DFT results

Mn3Cu2Zn3 (space group Immm, No. 71) / PBEsol+DMFT / largest persistent d-electron local moment in the paramagnet: 3.364 μB / maximum instantaneous local moment of a d shell: 3.527 μB